zinc-blende boron nitride, F_N defect, [defect] = 1×10²⁰ cm⁻³, q = +2, ignoring scattering from mobile carriers
functional: r2SCAN + T-matrix and Boltzmann transport
remark: this method missed its lab check on dopants that give free carriers; the defect's scattering is probably a little low
lattice thermal conductivity at 300 K with a boundary scattering length of 20 nm: 57.2 W m-1 K-1
lattice thermal conductivity at 300 K with a boundary scattering length of 100 nm: 145 W m-1 K-1
lattice thermal conductivity at 300 K with a boundary scattering length of 1000 nm: 272 W m-1 K-1

tetragonal Li2AuSn2 (I41/amd), r2SCAN-optimized geometry
functional: PBEsol + Boltzmann transport with a constant relaxation time
remark: the same calculation in r2SCAN missed its lab check on Hall coefficients for a constant mean free path
ordinary low-field Hall coefficient R_H for B ∥ a at 295 K (negative for electrons): 4.11 ×10⁻¹⁰ m³/C
low-field ordinary R_H (295 K, H ∥ c): 1.46 ×10⁻¹⁰ m³/C
directionally averaged low-field Hall coefficient R_0 at T = 295 K: 3.23 ×10⁻¹⁰ m³/C

glassy Y2Si2O7, reaction Y-O + H2O → Y-OH + H-O of one molecule with one Y-O bond, at one 2.26 Å bond picked for a low product, with the attacked Y bonded to 8 O, and the leaving O to 1 Si and 2 Y at angles of 98° and 141° to the bond
functional: r2SCAN+rVV10
remark: a learned potential made the glass; other bonds change too
zero-point energy correction to the pre-reaction complex energy (relative to the free gas and the empty glass): 0.13 eV

gas-phase reaction Al(CH3CH(CH3)O)(CH3)2 + Si(NH2)4 → Al(CH3CH(CH3)O)(CH3)(NH2) + Si(CH3)(NH2)3, second reactant: a molecular model of an amino group; surface modeled: silicon nitride
functional: transition-state theory with Eckart tunneling on PBE0-D3(BJ)//ωB97X-D3(BJ)
remark: not checked against measurements; the pair has a much lower bound form, so the molecule may stay on the site instead; another of the model's groups binds in the highest saddle, which may lie too low
log₁₀ of the second-order rate constant (cm³ molecule⁻¹ s⁻¹) in the infinite-pressure limit at 100 °C: -21.6
log₁₀ of the second-order rate constant (cm³ molecule⁻¹ s⁻¹) in the infinite-pressure limit at 200 °C: -20.8
log₁₀ of the second-order rate constant (cm³ molecule⁻¹ s⁻¹) in the infinite-pressure limit at 300 °C: -20.2
log₁₀ of the second-order rate constant (cm³ molecule⁻¹ s⁻¹) in the infinite-pressure limit at 400 °C: -19.8

non-crystalline Ga2O3, O atom (bonded to 3 Ga; 3.33 Å from the defect) at an O vacancy (charge +2; the missing O was bonded to 3 Ga; nearest metals Ga at 2.4 Å, Ga at 2.5 Å, Ga at 2.6 Å, Ga at 3.5 Å and Ga at 3.5 Å)
functional: r2SCAN
remark: such values missed their lab check; a learned potential made the glass; includes a lasting rearrangement of the glass
¹⁷O quadrupole coupling C_Q (eQV_zz/h): 5.63 MHz
electric field gradient asymmetry parameter: 0.73

V_O near the a-Al2O3/a-SiO2 interface, 0.5 Å into the amorphous SiO2 from interface 1, total charge +1, reaction: H in the O vacancy → the vacancy + H on a nearby anion
functional: HISS
remark: one path at one site in one model; more than one step, with one saddle converged; not checked against measurements
activation barrier in the forward direction: 2.01 eV

gaseous (cyclopentadienyl)tris(dimethylamido)zirconium (ZrCp(NMe2)3), Zr atom (bonded to 3 N and 5 C), free gas-phase molecule
functional: r2SCAN ΔSCF on r2SCAN+rVV10 geometries
remark: its lab check passed, but lacked some of these elements; its calibration, in a metal, may not carry over; less sure for a transition metal in a compound
vacuum-referenced Zr 3d5/2 core-level binding energy calibrated against one experimental peak: 185.46 eV

previously adsorbate-free (110) face of InP loaded with 8.2 HF per square nanometer, removal of one surface atom as In(g), 1.47 nm² surface cell
functional: RPBE//r2SCAN+rVV10
remark: not checked against measurements; a rebuilt layer, which a real surface needn't reach; an upper bound
removal energy at the easiest site found, with any ligands taken from the surface: 3.85 eV

the gas-phase dissociative electron attachment e⁻ + CF3SH → CF2SH + F⁻, parent molecule: trifluoromethanethiol
functional: ωB97M-V//ωB97X-D3(BJ)
remark: not checked against measurements
reaction threshold energy from thermochemistry at 0 K: 1.89 eV

InGaZnO4 (P2/m), Zn on Ga's site, with its cations ordered, net spin 1 μB at charge 0 and 0 μB at charge -1
functional: DD-r2SCAN + one-dimensional multiphonon theory with HSE06 coupling
remark: the carrier changes its orbital on the way; other routes probably dominate; such values missed their lab check badly, and real capture can be far faster
σ_n(T = 300 K) for direct multiphonon capture of an electron at a defect of charge 0: 5.8e-22 cm²

short-circuited Ru(0001)/Pca2_1-Hf0.5Zr0.5O2(111)/Ru(0001) heterostructure, 6 cation planes thick, ordered alloy, at +1% biaxial strain, hcp Ru strained to fit the film, abrupt single-domain model, polarization counted from cubic fluorite
functional: r2SCAN+rVV10
remark: the same calculation in HSE06 missed its lab check
n-type SBH (polarization away from the interface): 1.83 eV
n-type SBH (polarization into the interface): 2.02 eV
φ_Bp at the interface where P points from the electrode into the film: 2.72 eV
depth of the valence-band maximum below the electrode Fermi level (P toward the interface): 2.52 eV

the gas-phase dissociation SnBr2⁺ → SnBr⁺ + Br
functional: ωB97M-V//ωB97X-D3(BJ)
remark: not checked against measurements
reaction energy for dissociation at 0 K: 0.86 eV

Cu self-diffusion along the coincidence interface of Cu(111) with O-terminated α-quartz SiO2(0001), periodic interface cell with 4:1 surface cells, 0° between the lattices, SiO2 strain 2.8% × 2.8%
functional: PBEsol
remark: the same calculation in r2SCAN missed its lab check; an idealized interface; may depend on the cell's width
activation energy for diffusion along [-101] (including any defect formation energy): 0.99 eV
activation energy for diffusion along [1-21] (including any defect formation energy): 0.99 eV
change in diffusion activation energy from bulk to boundary (direction of lowest activation energy): -1.08 eV

a free-standing (111) film of 5 cation layers cut from polar orthorhombic (Pca21) ZrO2, polar axis c, with 1 HCl taken up on each face per 46 Å² cell
functional: LDA on r2SCAN+rVV10 geometries
remark: not checked against measurements; it may have no barrier to the lower form; sensitive to the arrangement of H; only metastable
vacuum level offset ΔE_vac (positive polar face minus negative polar face): -2.31 eV

loss of one F atom from adsorbed BF3 to the Ru(0001) surface, leaving BF2* and F*
functional: harmonic transition-state theory on RPBE//rev-vdW-DF2
remark: the reactant is unbound in this method, so this means little
log10 of the rate constant of the forward reaction in s⁻¹ at 200 °C: 0.6
log10 of the rate constant of the forward reaction in s⁻¹ at 300 °C: 2.5
log10 of the rate constant of the forward reaction in s⁻¹ at 400 °C: 3.8

the gas-phase dissociation ZrCl2I⁻ → ZrClI + Cl⁻
functional: ωB97M-V//ωB97X-D3(BJ)
remark: not checked against measurements; a ground state's spin is unsure
reaction energy for dissociation at 0 K: 3.25 eV

gaseous [V(iPr)4]2
functional: PBE0-D3(BJ)
remark: a ground state's spin is unsure
minimum V-C distance from the central atom to a ligand: 2.018 Å
longest V–C distance from central atom to ligand: 2.039 Å
IAO partial charge of the central V atom: 1.23 e
Bader charge of the central V atom: 1.66 e
separation of the two central atoms: 6.841 Å

hydroxylated HfO2 (monoclinic) (-111), 2.3 terminal + 2.3 bridging OH/nm^2, reaction O-H* + O-Hf(OH)3* → (O)2Hf(OH)2* + H2O (condensation; following O-H* + HfCl4 → O-HfCl3* + HCl and then O-HfCl3* + H2O → O-HfCl2(OH)* + HCl and then O-HfCl2(OH)* + H2O → O-HfCl(OH)2* + HCl and then O-HfCl(OH)2* + H2O → O-Hf(OH)3* + HCl; the grafted Hf is bonded to two O and one OH of the surface), 1.31 nm² surface cell
functional: rev-vdW-DF2//r2SCAN+rVV10
remark: not checked against measurements
energy change of reaction, final state = separated products: 1.72 eV
ΔE_r to the adsorbed product state, prior to desorption: 0.65 eV
desorption energy of the gaseous product: 1.07 eV

gaseous SiH(SH), name: hydrido(sulfanyl)silicon
functional: CCSD(T)//ωB97X-D3(BJ)
remark: not checked against measurements
vertical IP: 9.21 eV
adiabatic IP: 8.84 eV
VEA: 0.60 eV
EA_ad: 0.80 eV
vertical photodetachment energy of the anion: 0.88 eV

Si-substituted anatase TiO2 (1 Si on Ti sites per 16 formula units), P-4m2, stress-free
functional: HSE06 on r2SCAN+rVV10 geometries
remark: not checked against measurements
calculated bandgap energy: 3.50 eV

gas-phase dissociative ionization e⁻ + InMe(OtBu) → In(OtBu) + CH3⁺ + 2 e⁻
functional: PBE0-D3(BJ)//ωB97X-D3(BJ)
remark: not checked against measurements
reaction threshold energy from thermochemistry at 0 K: 10.68 eV

diamond cubic Si (Fd-3m), Sb on Si's site next to interstitial C, charge +2, spin 1/2, about Cs symmetry, nucleus: Si with 4 Si at 2.34 to 2.36 Å, 3.25 Å from the atom with the most spin, mean of 2 alike
functional: HSE06
remark: the isotropic part lacks core polarization
A_iso(²⁹Si): -25.6 MHz
silicon-29 dipolar hyperfine coupling constant (A∥ − A_iso)/2: -5.54 MHz

the aqueous cleavage of the Si-Cl bond of Si(SiH3)3-Cl (a cluster model of silicon after a halogen's etch) by HF2⁻, 3 further explicit waters, etchant at 1 mol/L, direct path with no adduct
functional: DLPNO-CCSD(T)/CBS//B3LYP-D4 plus ωB97M-V/SMD solvation
remark: this method missed its lab check; the change with temperature is unreliable; rough, as its top isn't a saddle
log10 of the Eyring rate constant per bond (s⁻¹) at 80 °C and 1 M etchant: 2.6

RhClBr⁺ + Br + 2e⁻ channel in electron ionization of gaseous RhClBr2
functional: ωB97M-V//ωB97X-D3(BJ)
remark: not checked against measurements; a ground state's spin is unsure
reaction threshold energy from thermochemistry at 0 K: 11.46 eV